{"formula": "rock-salt YAs", "xc": "DFT (r2SCAN)", "bulk modulus [GPa]": 82}
{"formula": "CrNb2B2", "sg": "P4/mbm", "xc": "DFT (r2SCAN)", "bulk modulus [GPa]": 268}